polar orthorhombic (Pca21) Hf0.75Zr0.25O2 with Gd on 6.25% of the cation sites and compensating vacancies on 1.56% of the O sites, stress-free, one quasi-random Hf23Zr7Gd2O63 cell, single domain, axis 1 the long one and 3 along the polarization as counted from fluorite
functional: r2SCAN
remark: not checked against measurements
elastic constant C44: 88 GPa
elastic constant C55: 79 GPa
elastic constant C66: 116 GPa

polar orthorhombic (Pca21) HfO2 with Ba on 6.25% of the cation sites and compensating vacancies on 3.12% of the O sites, (111) thin film under 0% epitaxial strain, equal biaxial, one Hf30Ba2O62 SQS supercell, single-domain, Cartesian 1 along the longest lattice vector of the polar cell, 3 along +P with fluorite as the zero of polarization
functional: PBEsol
remark: not checked against measurements
elastic constant C44: 86 GPa
elastic constant C55: 77 GPa
elastic constant C66: 104 GPa

polar orthorhombic (Pca21) Hf0.5Zr0.5O2 with Ba on 6.25% of the cation sites and Nb on 12.5% of the cation sites, stress-free, one quasi-random Hf13Zr13Nb4Ba2O64 cell, single domain, axis 1 the long one and 3 along the polarization as counted from fluorite
functional: LDA
remark: not checked against measurements
elastic constant C44: 84 GPa
elastic constant C55: 85 GPa
elastic constant C66: 112 GPa

polar orthorhombic (Pca21) HfO2 with Sc on 6.25% of the cation sites and V on 6.25% of the cation sites, stress-free, one quasi-random Hf28Sc2V2O64 cell, single domain, axis 1 the long one and 3 along the polarization as counted from fluorite
functional: PBEsol
remark: not checked against measurements
elastic constant C44: 76 GPa
elastic constant C55: 61 GPa
elastic constant C66: 94 GPa

polar orthorhombic (Pca21) HfO2 with Sr on 6.25% of the cation sites and Nb on 12.5% of the cation sites, stress-free, one Hf26Nb4Sr2O64 SQS, monodomain, 1 = long axis, 3 = polarization direction with fluorite as the nonpolar reference
functional: r2SCAN
remark: not checked against measurements
elastic constant C44: 82 GPa
elastic constant C55: 69 GPa
elastic constant C66: 109 GPa

polar orthorhombic (Pca21) HfO2 with Al on 6.25% of the cation sites and W on 3.12% of the cation sites, stress-free, one Hf29Al2WO64 SQS, monodomain, 1 = long axis, 3 = polarization direction with fluorite as the nonpolar reference
functional: HSE06
remark: not checked against measurements
elastic constant C44: 87 GPa
elastic constant C55: 46 GPa
elastic constant C66: 103 GPa

polar orthorhombic (Pca21) HfO2 with Y on 6.25% of the cation sites and V on 6.25% of the cation sites, stress-free, one quasi-random Hf28Y2V2O64 cell, single domain, axis 1 the long one and 3 along the polarization as counted from fluorite
functional: r2SCAN
remark: not checked against measurements
elastic constant C44: 75 GPa
elastic constant C55: 57 GPa
elastic constant C66: 95 GPa

polar orthorhombic (Pca21) Hf0.5Zr0.5O2 with Ba on 3.12% of the cation sites and W on 3.12% of the cation sites, stress-free, one Hf15Zr15BaWO64 SQS, monodomain, 1 = long axis, 3 = polarization direction with fluorite as the nonpolar reference
functional: PBEsol
remark: not checked against measurements
elastic constant C44: 81 GPa
elastic constant C55: 77 GPa
elastic constant C66: 114 GPa